Computed values

* K2PdTe in P6_3/mmc, No. 194: DFT (PBE) net moment 0.00 μB/atom
* Cs5Mn6Sb4As2 in I4/mmm: DFT (PBE) net moment 0.00 μB/atom
* NaAg2SbS3 in Cc, No. 9: r2SCAN+rVV10 net moment 0.00 μB/atom
* RbTiCl3 in R-3c, No. 167: r2SCAN+U+rVV10 net moment 0.00 μB/atom
* La3Ni2O6 in I4/mmm: DFT (r2SCAN) (remark: the magnetic order is undecided) net moment 0.00 μB/atom
* NaZnSb in P4/nmm: hybrid DFT (HSE06) net moment 0.00 μB/atom
* KNaLiP in P2_1/m, No. 11: LAK net moment 0.00 μB/atom
* RbCuFeF6 in P1, No. 1: r2SCAN+U net moment 0.00 μB/atom